Crystal & Symmetry & Case & Functional & Remark & Density-of-states mass of the electrons in HSE06 [mₑ] \\
\hline
AlCaNdO4 & #62 & - & HSE06 with spin-orbit coupling where it matters, at 300 K & without spin-orbit coupling & 0.52 \\
BaSr2(AsO4)2 & R-3m & - & HSE06 with spin-orbit coupling where it matters, at 300 K & - & 0.40 \\
Al6Be8GeMg3N16Si & #156 & - & HSE06 with spin-orbit coupling where it matters, at 300 K & - & 0.68 \\
Al4Ge3O12 & #18 & carriers: electrons & HSE06 with spin-orbit coupling where it matters, at 300 K & - & 0.40 \\